The etch step (*O)2SiF2 + HF(g) + H2O(g) → (*O)SiF3 + *OH + H2O(g) (HF breaking the Si-O back bond, with H2O as the proton's relay; once the site has reacted with 2 HF) on bare (0001) surface of α-quartz SiO2, capped by siloxane (Si–O–Si) bridges (1.44 nm² cell) was studied in HSE06-D3(BJ)//r2SCAN+rVV10 with a CCSD(T) cluster correction (remark: r2SCAN+rVV10 missed its lab check on barriers; a better way to the gas may need less), where its maximum energy increase from any state to any later state along the reaction path, counting desorption equals 0.54 eV. inward diffusion of H at the Mo(100) surface (the most weakly bound atom of an adsorbed layer of 10.1 H atoms/nm² (8 per cell), with the others left on the surface, from its most stable site on the surface to that up to 2.15 Å deep) was studied in RPBE on rescaled rev-vdW-DF2 geometries (remark: not checked against measurements; the saddle leads to a state with another adatom moved), where its overall energy barrier without zero-point correction equals 0.83 eV. The reaction O-Hf(C5H5)(NMe2)2* + H2O → O-Hf(C5H5)(NMe2)(OH)* + HNMe2 (co-reactant's ligand exchange; following O-H* + HfCp(NMe2)3 → O-Hf(C5H5)(NMe2)2* + HNMe2; the grafted Hf is bonded to two O of the surface) on hydroxylated monoclinic ZrO2(-111), with 4.5 bridging OH per nm² (1.33 nm² cell) was studied in rev-vdW-DF2//r2SCAN+rVV10 (remark: r2SCAN+rVV10 missed its lab check on barriers; a higher saddle may lie on the way; the barrier may be largely the molecule's release from another site; the path ends above the lowest product, and the step's own rise may be far lower), where its energetic span δE, max(Ej − Ei) with state j after state i, desorption included equals 0.86 eV.